compound & symmetry & system & method & remark & result \\
\hline
CuO & P3m1 & - & DFT (PBEsol) & - & lowest Γ-point phonon frequency excluding acoustic modes (imaginary reported as negative) 38.50 cm-1 \\
ZnNbCu$_4$ & F$\bar{4}$3m & on the lattice of MgNbCu4 & DFT (PBEsol) & - & lowest Γ-point phonon frequency excluding acoustic modes (imaginary reported as negative) 69.77 cm-1 \\
CuAlSn & F$\bar{4}$3m & - & hybrid DFT (HSE06) & without LO-TO splitting & highest phonon wavenumber at q = 0 (without LO–TO splitting) 200 cm-1 \\
ordered In$_{0.5}$Al$_{1.5}$NAs & Cm & on the lattice of GaAl3N2As2 & v2-sregTM & - & D(E) averaged from about 0.2 eV below to about 0.2 eV above E$_F$ 0.058 states/eV per atom \\
ordered Mg$_{0.5}$Hg$_{0.25}$Zn$_{0.25}$Se & P$\bar{4}$m2 & - & DFT (r2SCAN) & - & hole eff. mass (directional harmonic avg.) 0.392 mₑ \\
V$_2$Ru$_3$Zn & P4/mmm & -2.4% uniaxial strain along [001] & DFT (PBEsol) & - & volume 13 Å³ per atom \\
B4N2PAs & P3m1 & at 3 GPa & DFT (r2SCAN) & - & calculated band-gap energy 0.0 eV \\
ScGaAlN$_3$ & P3m1 & - & DFT (PBEsol) & - & average electron effective mass 0.46 mₑ \\
ordered BaYAs$_{0.5}$P$_{0.5}$ & Imma & - & r²SCAN+rVV10 & - & volume 36 Å³ per atom \\
NaZnCl$_3$ & R$\bar{3}$ & on the lattice of NaMnCl3 & hybrid DFT (HSE06) & without LO-TO splitting & highest phonon wavenumber at q = 0 (without LO–TO splitting) 243 cm-1 \\
K$_5$H$_3$F$_2$ & C2/m & - & LDA (VWN) & - & calculated direct gap E$_g$,dir 3.715 eV \\
ScCu$_2$Ga$_3$ & P6/mmm & - & PET-OMat-S (machine-learned potential) & - & incompressibility 93 GPa \\
MgCu2Se2 & P-3m1 & - & HISS+SOC & - & calculated direct gap E$_g$,dir 2.055 eV; hole eff. mass (directional harmonic avg.) 0.706 mₑ \\
ordered Mn$_3$GaSn$_{0.5}$Si$_{1.5}$ & Cmmm & - & hybrid DFT (HSE06) & doubtful: it relaxed to a cell whose proportions differ from the given one's by over 8% & formation energy per atom 0.0 eV atom⁻¹ \\
MoCoRh$_5$In & Pmmm & - & PET-OMat-S (machine-learned potential) & - & incompressibility 198 GPa \\
NaCdIrH$_6$ & F$\bar{4}$3m & - & N12 & - & volume 9 Å³ per atom \\
Cu$_2$TeBr$_6$ & R$\bar{3}$ & +2.4% uniaxial strain along [1-100] & rev-vdW-DF2 & - & strain energy E$_s$ 1.462 meV per atom; axial stress under uniaxial loading (tensile positive) 0.689 GPa \\
GaAl2N2P & P3m1 & -2.25% uniaxial strain along [11-20], other dimensions held & SCAN & - & calculated band-gap energy 0.0 eV \\
KSrHf$_2$O$_6$ & P4/mmm & - & SevenNet-0 (machine-learned potential) & without LO-TO splitting & highest phonon wavenumber at q = 0 (without LO–TO splitting) 707 cm-1 \\
VHf$_2$S$_3$Se$_3$ & P3m1 & on the lattice of VPt2S3Se3 & DFT (PBEsol) & - & D(E) averaged from about 0.2 eV below to about 0.2 eV above E$_F$ 0.310 states/eV per atom; near-E$_F$ spin polarization 63.65 %; largest atomic spin magnetic moment 1.587 μ_B \\
Ti$_2$CuAl$_3$ & R$\bar{3}$m & - & MACE-MPA-0 (machine-learned potential) & - & Hill shear modulus 75.77 GPa; E$_{Hill}$ 188.7 GPa; second-order elastic constant C$_{11}$ 221.2 GPa; second-order elastic constant C$_{12}$ 60.39 GPa; second-order elastic constant C$_{13}$ 79.32 GPa; second-order elastic constant C$_{33}$ 233.3 GPa \\
CaCdZn$_2$S$_4$ & Amm2 & +0.75% uniaxial strain along [100] & r²SCANh & - & calculated direct gap E$_g$,dir 2.812 eV \\
MgZn2Se3 & P3m1 & - & DFT (r2SCAN) & - & hole eff. mass (directional harmonic avg.) 0.351 mₑ \\
MgWCl6 & R-3 & - & DFT (PBEsol) & without LO-TO splitting & highest phonon wavenumber at q = 0 (without LO–TO splitting) 360 cm-1 \\
Sr$_2$ZnO$_2$I$_2$ & C2/m & - & DFT (PBEsol) & - & average electron effective mass 0.31 mₑ \\
WMoSn & I4/mmm & at 4.5 GPa & hybrid DFT (HSE06) & - & D(E) averaged from about 0.2 eV below to about 0.2 eV above E$_F$ 0.216 states/eV per atom \\
NiGa2S4 & I-4 & - & DFT (LDA) & - & total magnetic moment per atom 0.3 μ_B/atom \\
MgO & - & +1.5% uniaxial strain along [111] & DFT (LDA) & - & strain energy E$_s$ 2.264 meV per atom; axial stress under uniaxial loading (tensile positive) 5.242 GPa \\
ordered GeS$_{0.5}$Se$_{1.5}$ & Pmn2$_1$ & - & rev-vdW-DF2 & - & volume 22 Å³ per atom \\
MnFeGa & I4mm & - & DFT (r2SCAN) & doubtful & second-order elastic constant C$_{11}$ 14.22 GPa; second-order elastic constant C$_{12}$ 260.9 GPa; second-order elastic constant C$_{13}$ 84.83 GPa; second-order elastic constant C$_{33}$ 136.4 GPa; second-order elastic constant C$_{44}$ 40.83 GPa \\
Bi$_2$Se$_2$Te & Immm & - & GFN1-xTB (tight binding) & - & energy relative to the R$\bar{3}$m phase 72.14 meV per atom \\
ordered Ba$_{0.5}$Sr$_{0.5}$ZnSi & P$\bar{3}$m1 & - & SG4 & without LO-TO splitting & highest phonon wavenumber at q = 0 (without LO–TO splitting) 284 cm-1 \\